We ran r2SCAN meta-GGA on Sc8In2AlGa (Imm2) and found that its Ga–neighbour distance averaged over the 11 closest atoms is 3.106 Å.